Computed values

BaAt2 in P-3m1 | MVS | mean electron mass: 0.74 electron masses
Cu2ScAlSe4 in Aem2 | r2SCAN | mean electron mass: 0.42 electron masses
PbCaSn2O6 in P4/mmm | PBEsol | mean electron mass: 0.24 electron masses
Cu4I3Cl in P-43m, cubic, -1.5% biaxial strain in the (001) plane, other dimensions held | GFN1-xTB (tight binding) | mean electron mass: 0.21 electron masses
Hf2FePtSb2 in I-42d, tetragonal, +2.4% biaxial strain in the (001) plane | PBEsol (remark: doubtful: two programs disagree under PBEsol) | mean electron mass: 1.01 electron masses
Ac2HfN2S2 in I4/mmm, tetragonal, -1.5% uniaxial strain along [001] | MN15-L | mean electron mass: 0.40 electron masses
Cs6OSe2 in P-3m1, trigonal | MVS | mean electron mass: 0.48 electron masses
C2I4O2Pt2 in C2/c, monoclinic, at 2 GPa | rVV10 (remark: doubtful) | mean electron mass: 1.37 electron masses